CaPtSi (Pnma) by PBE => density 7.69 g cm⁻³, formation energy ΔE_cp relative to the most competing phases 38 meV atom⁻¹, cohesive energy 4.94 eV per atom, DOS(E_F) 0.47 per eV per atom